{"formula": "Ba2ThCu2Se5", "sg": "C2/m", "xc": "HSE06", "lattice parameter a [Å]": 14.20, "lattice constant b [Å]": 4.296, "lattice parameter c [Å]": 9.826, "mass per unit volume [g cm⁻³]": 6.326, "mean nearest-neighbour (NN) spacing [Å]": 2.664, "β (conventional cell) [deg]": 115.7}
{"formula": "Ni4CoAu2In3", "sg": "Pm", "xc": "HSE06", "total magnetic moment per atom [μ_B/atom]": 0.22}